Simulation summary

MnCrF6 in R-3 / GGA-PBEsol / ΔE_f -2.5 eV per atom
W3Pt2 in P63/mmc / rMS-RPBEl (remark: doubtful: it includes the strain energy of another functional's geometry) / ΔE_f 0.7 eV per atom
C10H8N2Se2 in P21/c / rVV10 / ΔE_f 0.0 eV per atom
TaNiSi2 in Cmcm / HSE / ΔE_f -0.3 eV per atom